compound	case	theory	remark	defect charge stable across the Ge bandgap [e]
oxygen vacancy near the GeO₂/Ge(111) interface	within a-GeO₂, 1.4 Å beyond interface 1, first shell of 2 Ge	HISS	one site in one model; shallow levels aren't counted	0.00